Calculated properties

According to HSE06, ordered Cd$_{0.75}$Hg$_{0.25}$Se (space group R3m) (in the unit cell of Cd$_{3}$HgS$_{4}$) has a calculated energy gap of 1.13 eV. At the HSE06 level, InGa3P2Sb2 (space group P-4m2) shows a calculated energy gap of 0.71 eV.